Computed values

## O vacancy in the near-interface region of amorphous HfO2 on a single WS2 layer, distance to interface 1 = 6.1 Å, in a-HfO2, Hf coordination number 3
r²SCAN+rVV10 results
remark: one site in one model; shallow levels aren't counted; includes a wider rearrangement of the stack; a lower structure may be missing
charge state stable throughout the bandgap of single-layer WS2: 2 e